Simulation summary

Calculations on Al$_{3}$Cu$_{2}$CoZrHf$_{2}$ (space group Amm2, orthorhombic) with SOGGA yield a density of electronic states g(E) within roughly 0.2 eV on either side of the Fermi level of 0.717 states/eV per atom.

Calculations on an atomically thin sheet of Ga$_{2}$S$_{2}$Te (space group R-3m, rhombohedral) (2L) with HSE06+D3(BJ) yield a density of electronic states g(E) within roughly 0.2 eV on either side of the Fermi level of 0.186 states/eV per atom.

With DFT-HSE06, we obtain for a (010) surface slab of Pt$_{2}$TaSi$_{3}$ (ca. 9 Å thick, in the ordered crystal's own setting, outermost Ta sites occupied by Hf) a density of electronic states g(E) within roughly 0.2 eV on either side of the Fermi level of 0.319 states/eV per atom.

Calculations on the (100) surface of Mg2LaPd2 (space group I4/mmm) (4.1 Å film) with DFT-PBEsol yield a density of electronic states g(E) within roughly 0.2 eV on either side of the Fermi level of 0.505 states/eV per atom.

With DFT-HSE06, we obtain for the (110) surface of CoPtNi2 (space group P4mm) (3.7 Å film) a density of electronic states g(E) within roughly 0.2 eV on either side of the Fermi level of 0.253 states/eV per atom, a spin polarization near E$_{F}$ of -14.17 % and a highest spin magnetic moment among all atomic sites of 2.337 μ_B.

With r²SCAN+rVV10, we obtain for Fe$_{4}$HfGe$_{2}$ (100) (space group P4$_{2}$/mnm, tetragonal) (10.4 Å thick film) a density of electronic states g(E) within roughly 0.2 eV on either side of the Fermi level of 0.470 states/eV per atom, a spin polarization near E$_{F}$ of -3.17 % and a highest spin magnetic moment among all atomic sites of 3.143 μ_B.

With DFT-r2SCAN, we obtain for AuPd$_{5}$ (010) (space group C2/m, monoclinic) (8.3 Å thick film) (remark: doubtful) a density of electronic states g(E) within roughly 0.2 eV on either side of the Fermi level of 1.790 states/eV per atom.

With DFT-HSE06, we obtain for CuIr$_{2}$Ta (100) (space group I4/mmm, tetragonal) (5.9 Å thick film) a density of electronic states g(E) within roughly 0.2 eV on either side of the Fermi level of 0.453 states/eV per atom.

With rev-vdW-DF2, we obtain for Rh$_{3}$Y$_{2}$Mg (10-10) (space group P-3m1, trigonal) (8.1 Å thick film) a density of electronic states g(E) within roughly 0.2 eV on either side of the Fermi level of 0.457 states/eV per atom.

With DFT-r2SCAN, we obtain for RhEuSi$_{3}$ (100) (space group I4mm, tetragonal) (8.3 Å thick film) a density of electronic states g(E) within roughly 0.2 eV on either side of the Fermi level of 0.854 states/eV per atom, a spin polarization near E$_{F}$ of 49.55 % and a highest spin magnetic moment among all atomic sites of 6.458 μ_B.

Calculations on InCoTi$_{2}$ (110) (space group C2/m, monoclinic) (9.0 Å thick film) with WC yield a density of electronic states g(E) within roughly 0.2 eV on either side of the Fermi level of 0.892 states/eV per atom.

Calculations on a (001) film of Sc3Ir2Ga4 (about 14 Å thick (on the ordered crystal's own axes), with Zn for the outermost Ga) with DFT-r2SCAN yield a density of electronic states g(E) within roughly 0.2 eV on either side of the Fermi level of 0.596 states/eV per atom.

Calculations on AuPdMg$_{3}$ (space group Cmcm, orthorhombic) with DFT-r2SCAN yield a density of electronic states g(E) within roughly 0.2 eV on either side of the Fermi level of 0.281 states/eV per atom.

Calculations on Al$_{6}$OsReU$_{4}$ (10-10) (space group P-3m1, trigonal) (9.0 Å thick film) with rVV10 yield a density of electronic states g(E) within roughly 0.2 eV on either side of the Fermi level of 1.483 states/eV per atom, a spin polarization near E$_{F}$ of 15.49 % and a highest spin magnetic moment among all atomic sites of 1.058 μ_B.

Calculations on Ag$_{5}$La$_{4}$Sr (110) (space group P4/mmm, tetragonal) (5.3 Å thick film) with DFT-HSE06 yield a density of electronic states g(E) within roughly 0.2 eV on either side of the Fermi level of 0.930 states/eV per atom.

With r²SCAN+SOC, we obtain for Cu$_{4}$BaP$_{2}$ (110) (space group C2/m, monoclinic) (3.8 Å thick film) a density of electronic states g(E) within roughly 0.2 eV on either side of the Fermi level of 0.237 states/eV per atom.

Calculations on a (11-20) surface slab of Sn$_{2}$Zn$_{2}$LaMg$_{2}$ (ca. 9 Å thick, in the ordered crystal's own setting, outermost Mg sites occupied by In) with DFT-PBEsol yield a density of electronic states g(E) within roughly 0.2 eV on either side of the Fermi level of 0.336 states/eV per atom.

With mBEEF, we obtain for Y$_{4}$MgTe$_{5}$ (space group I4/m, tetragonal) a density of electronic states g(E) within roughly 0.2 eV on either side of the Fermi level of 0.568 states/eV per atom.

Calculations on Au$_{4}$Pd$_{3}$Y (100) (space group I4/mmm, tetragonal) (8.1 Å thick film) with HSE12 (remark: doubtful) yield a density of electronic states g(E) within roughly 0.2 eV on either side of the Fermi level of 0.233 states/eV per atom.

Calculations on the (001) surface of NaRuBi2O6 (space group P21/c) (12.0 Å film) with DFT-PBEsol (remark: not the ground state) yield a density of electronic states g(E) within roughly 0.2 eV on either side of the Fermi level of 0.372 states/eV per atom, a spin polarization near E$_{F}$ of -1.49 % and a highest spin magnetic moment among all atomic sites of 1.421 μ_B.

Calculations on GaNi$_{2}$La$_{2}$ (space group C2/c, monoclinic) with DFT-HSE06 yield a density of electronic states g(E) within roughly 0.2 eV on either side of the Fermi level of 0.531 states/eV per atom.

With DFT-PBEsol, we obtain for Ti$_{3}$B$_{3}$N (001) (space group Cmcm, orthorhombic) (6.0 Å thick film) a density of electronic states g(E) within roughly 0.2 eV on either side of the Fermi level of 0.473 states/eV per atom.

With vdW-DF-cx, we obtain for Co$_{3}$Ir$_{4}$Ru (110) (space group P4/mmm, tetragonal) (5.6 Å thick film) a density of electronic states g(E) within roughly 0.2 eV on either side of the Fermi level of 1.849 states/eV per atom, a spin polarization near E$_{F}$ of -17.16 % and a highest spin magnetic moment among all atomic sites of 1.476 μ_B.

With r²SCAN+D3(BJ), we obtain for Sc4AgCu (space group P4/mmm) a density of electronic states g(E) within roughly 0.2 eV on either side of the Fermi level of 0.840 states/eV per atom, a spin polarization near E$_{F}$ of 19.82 % and a highest spin magnetic moment among all atomic sites of 0.530 μ_B.